DFT results

Q: What does rev-vdW-DF2 give for SiHCl3 adsorbed on the Si-terminated NbSi2(10-12) surface pre-covered by 16.9 Nb nm⁻² (simulation cell of 1.53 nm² in the surface plane) (remark: the surface itself rearranges; the layer rearranges into a lower form than its reference; an adsorbed state may be short-lived; it may split as it lands; the layer is metastable)?
A: The minimum adsorbate–surface Cl–Nb distance is 2.64 Å, the longest intra-adsorbate Cl-Si bond length is 2.11 Å and the adsorbate Si–H bond length is 1.48 Å.